Simulation summary

When a TeO2(100) (P41212)/Mg3Sb2(0001) (P-3m1) stack is calculated with r2SCAN+rVV10 with HSE06 band edges, the VBO (film − the substrate) is -3.32 eV and the CBO (film − the substrate) is 0.290 eV.
When P42/mnm TiO2(110) on P-1 In4Sn3O12(01-1) is calculated with r2SCAN+rVV10, the W_sep is 1.28 J m⁻², the shortest distance across the interface is 1.88 Å and the interfacial dipole shift is 0.0685 eV.
When Ta2C(0001) (P-3m1) deposited on CaNb2O6(010) (Pbcn) is calculated with r2SCAN+rVV10 (remark: this method failed a lab check: work of separation), the W_sep is 2.50 J m⁻².
When weberite-type Y3TaO7 [C2221] (temperature: 1600) is calculated with PET-MAD, by classical dynamics, the average linear CTE (300–1600 K, MD with a universal MLIP) is 11.1 10⁻⁶/K.